Simulation summary

When ordered W₀.₇₅Mo₀.₂₅O₃ (I4mm) (+2.4% (001) biaxial strain) is calculated with PBEsol, the strain normal to the (001) plane is -1.734 %. When CdTeMoO₆ (P4̄2₁m) (-1.2% (001) biaxial strain) is calculated with rev-vdW-DF2, the strain normal to the (001) plane is 0.881 %. We ran PBEsol on chalcopyrite AgGaSe₂ (-3.6% (001) biaxial strain) and found that its strain normal to the (001) plane is 5.168 %. When Ba2TiTaO6 (P4/mmm) (-1% biaxial strain in the (001) plane) is calculated with PBE, the strain normal to the (001) plane is 0.706 %. We ran PBEsol on beta-MnO2 (P42/mnm) (+2.4% biaxial strain in the (001) plane) and found that its strain normal to the (001) plane is -1.585 %. We ran LDA on AlBN₂ (P4̄m2) (-3.6% (001) biaxial strain) and found that its strain normal to the (001) plane is 2.283 %. When Cd₃SiO₅ (P4/nmm) (-0.5% (001) biaxial strain) is calculated with PBEsol, the strain normal to the (001) plane is 0.624 %. When TiSiN (I4₁md) (+0.8% (001) biaxial strain) is calculated with PBE, the strain normal to the (001) plane is -0.634 %. We ran PBEsol on FePd₃Cu₃Al (P4̄m2) (+1.6% (001) biaxial strain) and found that its strain normal to the (001) plane is -1.998 %. We ran PBEsol on RuIr (P4/mmm) (+2.25% biaxial strain in the (001) plane) and found that its strain normal to the (001) plane is -1.748 %. We ran PBEsol on ordered Mg₀.₈Zn₀.₂O (I4/m) (+2% (001) biaxial strain) and found that its strain normal to the (001) plane is -1.367 %. We ran PBE on Fe₅Co₄Pd (P4/mmm) (+1% (001) biaxial strain) and found that its strain normal to the (001) plane is -1.373 %. When Ta₂WMo₂ (I4mm) (+1.5% (001) biaxial strain) is calculated with PBEsol, the strain normal to the (001) plane is -1.081 %. We ran r2SCAN on Y3Si6N11 (P4bm) (-1.5% biaxial strain in the (001) plane) and found that its strain normal to the (001) plane is 0.494 %. We ran PBEsol on Cu₂ZnSnS₄ (I4̄) (-0.8% (001) biaxial strain) and found that its strain normal to the (001) plane is 1.034 %. When SrFeNO2 (P4/mmm) (-2% biaxial strain in the (001) plane) is calculated with PBE, the strain normal to the (001) plane is 1.154 %.